Computed values

PBE0 predicts that trigonal gallium aluminum nitride (GaAlN2) (P3m1, #156) (under +2% of biaxial strain in the (0001) plane) has a calculated max. energy gap near EF of 4.424 eV and a calculated E_gap (HOMO-LUMO) of 4.424 eV.